Formula & Symmetry & Functional & Remark & Result \\
\hline
TlGeCl3 & P212121 & derived from a search for surface states (r2SCAN+rVV10) & may differ on a face or cut of like energy & surface-to-bulk band gap ratio (semilocal DFT) 100 % \\
Cu13Ta6Nb6O36 & C2/m & r2SCAN & - & bulk elastic modulus 76 GPa \\